SrLaIr$_{2}$Ge$_{4}$(010) surface in Amm2, 4.4 Å thick layer by optB88-vdW -> work function 2.7 eV
Hf$_{2}$Mn$_{3}$Ge in P6$_{3}$/mmc by DFT-HSE06 -> calculated band gap 0.0 eV
YZnPS, Se substituting for S in a sheet, 1 in 8 by DFT-r2SCAN (remark: doubtful) -> ionization energy 6.5 eV
Zr$_{4}$Zn$_{3}$Al(110) surface in P4/mmm, 4.3 Å thick layer by DFT-PBEsol -> surface energy 1.8 J/m²
Mo$_{2}$Ga$_{2}$C in P6$_{3}$/mmc, Ge replacing Ga, substitution level 1/16 by SOGGA (remark: doubtful: it includes the strain energy of another functional's geometry) -> substitution energy -0.1 eV
1T-TiS$_{2}$ by PBE0 -> calculated widest gap near the Fermi level 1.239 eV, calculated gap between filled and empty levels 1.239 eV; vs expt.: optical gap = 0.7 eV (C6, 298 K, Ti1+xS2, x near 0)
Rb2CdFCl3 in Immm, Ba substituting for Rb, 1 in 10 by DFT-PBEsol -> substitution energy -1.0 eV
TiIn$_{2}$(010) surface in Cmmm, 13.1 Å thick layer by HSEsol+SOC -> density of states within about 0.2 eV of the Fermi level 0.351 states/eV per atom
Zr$_{6}$InC in R-3 by PET-OMAD-S (machine-learned potential) -> elastic constant C44 49.11 GPa, Poisson's ratio (Hill average) 0.292, longitudinal speed of sound in a polycrystal 4.949 km/s, transverse speed of sound in a polycrystal 2.683 km/s, elastic Debye temperature 327.0 K
Sn2GeSi in I212121, P substituting for Sn (next to 2 Ge and 2 Sn), 1 in 16 by PET-MAD-S 1.6+D3(BJ) (machine-learned potential) -> substitution energy 0.5 eV
Y$_{2}$Pt$_{3}$ZnGa$_{4}$ in P-4m2, neutral missing Y atom, 30-atom cell, chemical potentials of the pure elements by DFT-PBEsol -> formation energy 4.1 eV
Sc4SbTe3 in Pmm2 by DFT-PBEsol -> volume 25 Å³ per atom
TaMo$_{2}$B$_{2}$(100) surface in P4/mbm, 6.1 Å thick layer by DFT-r2SCAN -> work function 4.4 eV
FeCuPt$_{3}$Pd$_{4}$ in Fmm2 by EAM (force field) -> shear modulus (Hill average) 65.11 GPa, Young's modulus (Hill average) 178.7 GPa, highest zone-centre vibration of the computed cell 213.1 cm⁻¹, energy of mixing from FePt4Pd4 and FeCu4Pd4 in the I4/mmm structure -20.24 meV/atom, Poisson's ratio (Hill average) 0.372, longitudinal speed of sound in a polycrystal 4.625 km/s
Cs$_{2}$LiCrBr$_{6}$ in P-3m1 by DFT-HSE06 -> calculated band gap 2.9 eV
ScNiSn(100) surface in Pnma, 13.2 Å thick layer by DFT-r2SCAN -> calculated band gap 0.0 eV
Ba$_{3}$Ta$_{2}$O$_{7}$ in I4/mmm, Y replacing Ta, substitution level 1/4 by DFT-PBEsol -> substitution energy -2.3 eV
ScPtGa(010) surface in Pnma, 8.7 Å thick layer by MVS -> density of states within about 0.2 eV of the Fermi level 0.467 states/eV per atom
Sc6SiSe3S2 in C2/m by PET-OMAD-S (machine-learned potential) -> shear modulus (Hill average) 53.31 GPa, Young's modulus (Hill average) 132.8 GPa, Poisson's ratio (Hill average) 0.246, longitudinal speed of sound in a polycrystal 5.994 km/s, transverse speed of sound in a polycrystal 3.481 km/s, elastic Debye temperature 432.2 K
K2CdGeO4 in I-4 by SevenNet-0 (machine-learned potential) (remark: doubtful: it relaxed to a cell whose proportions differ from the given one's by over 8%) -> elastic constant C44 25.77 GPa, Poisson's ratio (Hill average) 0.351, longitudinal speed of sound in a polycrystal 4.036 km/s, transverse speed of sound in a polycrystal 1.932 km/s, elastic Debye temperature 248.3 K
HfTi$_{3}$Zr$_{8}$N$_{4}$ in C2/m by SevenNet-l3i5 (machine-learned potential) -> bulk modulus 131 GPa
Au$_{5}$Ag$_{2}$(001) surface in C2/c, 7.5 Å thick layer by DFT-PBEsol -> work function 4.8 eV
MoSiGe in P3212 by DFT-r2SCAN -> density 7.684 g/cm³, mean distance to the nearest neighbour 2.601 Å, lattice constant a 4.695 Å, lattice constant c 6.679 Å, mean distance from Si to its 10 nearest neighbours 2.667 Å, mean distance from Ge to its 10 nearest neighbours 2.670 Å
RhPd$_{2}$ in I4/mmm, Ru replacing Rh, substitution level 1/9 by DFT-r2SCAN -> substitution energy 0.2 eV
Li$_{7}$TaO$_{6}$ in R3, Co replacing Li (site 1 of 3), substitution level 1/14 by DFT-HSE06 (remark: doubtful) -> calculated widest gap near the Fermi level 2.542 eV
CoPt$_{2}$Cu(110) surface in P4/mmm, 7.6 Å thick layer by DFT-r2SCAN -> density of states within about 0.2 eV of the Fermi level 0.716 states/eV per atom, spin polarisation near the Fermi level -34.32 %, largest spin moment on one atom 2.292 μB
TaIr$_{2}$RuSi$_{2}$ in I4mm by HISS -> energy of mixing from TaRu3Si2 and TaIr3Si2 in the P4/mmm structure -131.9 meV/atom
Sr$_{2}$BiF$_{2}$(101) surface in I4/mmm, 7.8 Å thick layer by DFT-r2SCAN -> density of states within about 0.2 eV of the Fermi level 0.257 states/eV per atom
CuCr2O4 in I41/amd by DFT-r2SCAN (remark: doubtful: the cell's symmetry or starting geometry may have kept it from a lower structure) -> lattice constant a 5.869 Å, lattice constant c 8.291 Å; vs expt.: a = 8.532 Å (tetragonally distorted spinel)
Sb$_{4}$S$_{2}$SeTe$_{3}$ in Cm, atomically thin sheet, 1-layer by rVV10 -> electron effective mass 0.12 electron masses
CoNi2, (001) film, about 10 Å thick by DFT-r2SCAN -> density of states within about 0.2 eV of the Fermi level 0.943 states/eV per atom, largest spin moment on one atom 2.114 μB
BaAu4As2 in C2/m, (100) surface, 12.0 Å film by DFT-PBEsol -> calculated band gap 0.0 eV